First-principles data

Compound, System, Theory, Remark, Result
tBuCOOH adsorbed on α-cristobalite SiO2(101) with 2.4 OSiMe3 and 2.4 OH per nm², "undissociated, 0.61 molecules/nm²", r2SCAN+rVV10, "not checked against measurements; one of several forms of this termination; at best metastable, as a reacted form is lower in r2SCAN+rVV10", adsorption energy E_ads (negative = exothermic) -0.73 eV
atomic F adsorbed on amorphous Al2O3 with 7.2 F per nm², coverage of 0.90 nm⁻², r2SCAN+rVV10, "not checked against measurements; one small patch, and a learned potential made the glass; the surface is metastable, as it has a lower form; a bond of the surface opens", adsorption energy E_ads (negative = exothermic) -2.62 eV; adsorption energy relative to ½ F2 -1.76 eV
SiCl4 on a Si(100)-(2×1) slab whose dimer atoms each carry one Cl, "undissociated, 0.85 molecules/nm²", ωB97M-V//r2SCAN+rVV10, not checked against measurements, adsorption energy E_ads (negative = exothermic) -0.32 eV